We ran RPBE//r2SCAN+rVV10 on the ligand transfer F* + HI → I* + HF, which hands I to a top Hf atom (originally bonded to 6 F) on HfF4(100) (1.52 nm² cell) (remark: not checked against measurements) and found that its energy of adsorption before the reaction step (negative if bound) is 0.23 eV, its ΔE (separated reactants → separated products) is 0.60 eV, its energy change from the separated reactants to the products as adsorbed, desorption not included is 0.61 eV and its E_des of the gaseous product is -0.01 eV.